When the (110) facet of Cl2 F1 Rb1 (P4/mmm) (8.4 Å film) is calculated with WC, the surface energy σ is 0.12 J/m². We ran PET-MAD-S 1.6 (machine-learned potential) on the (11-20) facet of Ga1 Ti1 Zn1 (P6$_3$/mmc) (8.4 Å film) and found that its surface energy σ is 1.51 J/m².